* (110)-oriented Cd3ZnTe4 surface (space group Pmc21), film 8.6 angstroms in thickness: HSE06 electron affinity 3.54 eV
* ZrPd2 (space group I4/mmm): r2SCAN density of states within about 0.4 eV of the Fermi level 0.514 states/eV per atom
* NaLi2LaBi2 (space group C2/m), neutral Bi vacancy, 24-atom cell: DD-PBE0 (remark: doubtful) net spin moment of the cell 0.250 μB, largest spin moment on one atom 0.021 μB
* CuSn2 (space group Fm-3m): PET-OMat-S (machine-learned potential) bulk modulus 66 GPa
* Ba3Mn2WO9 (space group P-3m1), Pt_Mn center, substitution level 1/4: PBEsol computed gap between filled and empty levels 0.000 eV
* B2PN (space group Amm2): SCAN (remark: doubtful: it includes the strain energy of another functional's geometry) energy of mixing from BN and BP in the Fmm2 structure 421.0 meV/atom
* Cu3FeS4 (space group I-42m), Bi substituting for Fe, 1 in 4: PBEsol+DMFT largest lasting moment of a d shell in the paramagnet 2.807 μB, largest instantaneous moment of a d shell 3.053 μB
* Rb2SiF6 (space group Fm-3m): r2SCAN volume 16.4 Å³ per atom
* (110)-oriented Ti5TaCo4 surface (space group P4/mmm), film 4.2 angstroms in thickness: PBEsol computed band gap 0.00 eV
* (10-10)-oriented Hf2Fe3Sn surface (space group P63/mmc), film 4.4 angstroms in thickness: MS-B86bl work function 3.70 eV
* LuLi4Ag (space group P6/mmm): PET-OMAD-S (machine-learned potential) shear modulus (Hill average) 8.91 GPa, Young's modulus (Hill average) 24.27 GPa, highest zone-centre vibration of the computed cell 380.7 cm⁻¹, Poisson's ratio (Hill average) 0.363
* Fe2PdNi9 (space group P4/mmm), Au substituting for Ni (site 3 of 4), 1 in 36: PBEsol lattice constant a 3.547 Å, lattice constant c 10.55 Å, mean distance from the doped site to its 12 nearest neighbours 2.554 Å, change in volume per atom 1.372 %
* LaOs2B2 (space group Fddd): SG4 density of states within about 0.4 eV of the Fermi level 0.460 states/eV per atom
* (110)-oriented Cr2FeAl surface (space group F-43m), film 4.0 angstroms in thickness: PBEsol+DMFT largest lasting moment of a d shell in the paramagnet 2.118 μB, largest instantaneous moment of a d shell 2.854 μB
* A15 Nb3Pt (space group Pm-3n), Ni_Pt center, substitution level 1/8: r2SCAN density of states within about 0.4 eV of the Fermi level 1.049 states/eV per atom
* Ta2VO6 (space group P42/mnm), Ni_V center, substitution level 1/4: r²SCAN+rVV10 (remark: not the ground state) net spin moment of the cell 10.98 μB, largest spin moment on one atom 2.185 μB
* AgGaSTe (space group Cc), Zn substituting for Ga, 1 in 8: r2SCAN substitution energy 0.59 eV
* (10-10)-oriented InGeO3 surface (space group P-31m), film 4.6 angstroms in thickness: LDA electron affinity 4.64 eV
* Be2Hf (space group P6/mmm), (11-20) surface, 15.1 Å film: HSE06 work function 4.30 eV
* InGa2AlAs4 (space group Pm), neutral As vacancy (next to 2 Al, 1 Ga and 1 In), 32-atom cell, from the pure elements: revTPSS (remark: doubtful: it includes the strain energy of another functional's geometry) formation energy 2.81 eV
* LaY3As4 (space group Cmmm), neutral V_As center (next to 2 La and 4 Y), vs. pure elements, 48 atoms/cell: PET-OMAD-S (machine-learned potential) formation energy 2.94 eV
* Ti2Ta2Ge3Si5 (space group C2), neutral Ti vacancy (next to 4 Ge, 6 Si and 4 Ta), 24-atom cell, from the pure elements: WC (remark: doubtful: it includes the strain energy of another functional's geometry) formation energy 3.49 eV
* K2AlH5 (space group P4/mmm), Sn_Al center, substitution level 1/4: PBEsol (remark: doubtful: the moment doesn't fit the electron count, so bands are partly filled on this k-mesh) net spin moment of the cell 0.556 μB, largest spin moment on one atom 0.054 μB
* Ti2TaSn (space group P42/mmc), neutral V_Ti center, vs. pure elements, 32 atoms/cell: r²SCAN+SOC (remark: doubtful: it includes the strain energy of another functional's geometry) formation energy 1.84 eV